{"compound": "ordered AlP0.25As0.5Sb0.25", "space_group": "I-4, #82", "method": "PBEsol", "bulk modulus [GPa]": 70}
{"compound": "La2TlTe", "space_group": "Cmcm", "method": "r2SCAN", "density [g/cm³]": 7.480, "mean distance to the nearest neighbour [Å]": 3.208, "lattice constant a [Å]": 4.715, "lattice constant b [Å]": 25.13, "lattice constant c [Å]": 4.571, "mean distance from the Tl site to its 9 nearest neighbours [Å]": 3.357}
{"compound": "K3AuSeS", "space_group": "R3c, #161", "method": "PET-OMAD-S (machine-learned potential)", "volume [Å³ per atom]": 32}
{"compound": "GaBNAs", "space_group": "P-6m2, #187", "system": "+0.5% (0001) biaxial strain", "method": "LDA", "remark": "doubtful: the gap is so narrow that the bands may be crossed or inverted", "calculated smallest direct gap [eV]": 0.292}
{"compound": "Ti3MoN4", "space_group": "P-6m2, #187", "system": "lattice parameters set to W3MoN4 values", "method": "PBEsol", "density of states within about 0.2 eV of the Fermi level [states/eV per atom]": 0.718}
{"compound": "FePt4", "space_group": "I4/m", "method": "LDA", "net magnetic moment [μB per atom]": 0.7}
{"compound": "Sb2S2Te", "space_group": "R3m, #160", "method": "rVV10", "mean electron effective mass [electron masses]": 0.50}
{"compound": "Ti3Nb3Ir2", "space_group": "R32, #155", "method": "WC", "calculated band gap [eV]": 0.0}